First-principles data

With MACE-MPA-0 (machine-learned potential), we obtain for monoclinic LuScTa2O8 (P2) a bulk elastic modulus of 159 GPa.
With r2SCAN, we obtain for omega-elemental tantalum (remark: doubtful: the average over energy may be far from the value at the Fermi level itself, and can even change the other way) a density of states within about 0.2 eV of the Fermi energy of 0.977 states/eV per atom.
Calculations on GeSc4Te7 (P-3m1) with PBE yield a calculated Eg^dir of 0.999 eV.
With WC, we obtain for a sheet of ZrSSe (+0.8% biaxial strain in its plane) a conduction-band effective mass of 0.43 m_0.
With GW (G₀W₀@PBE), we obtain for monoclinic TiGeN2O (Cc) (+1.5% shear, axes [001] and [100]) a calculated Eg^dir of 4.481 eV.
With HSE06@PBE, we obtain for an ultrathin sheet of HfSn2S5Se (in-plane strain: +1.5%, biaxial) a calculated VBM–CBM gap of 1.6 eV.
With SCAN, we obtain for dyscrasite (Ag3Sb) (Pmm2) (+4.5% shear, axes [001] and [010]) a density of states within about 0.2 eV of the Fermi energy of 0.281 states/eV per atom and an average band velocity magnitude at EF of 9.607 10⁵ m/s.
With r2SCAN+D4, we obtain for MgCd2Te3 (P3m1) a calculated Eg^dir of 1.616 eV.